compound; symmetry; theory; resistivity ρ at 300 K [μΩ cm]
tetragonal NbWGe2Si2; P4mm; DFT-PBEsol; 17